{"compound": "ZnHgMgP2", "space_group": "I41/acd", "method": "r2SCAN meta-GGA", "incompressibility [GPa]": 57}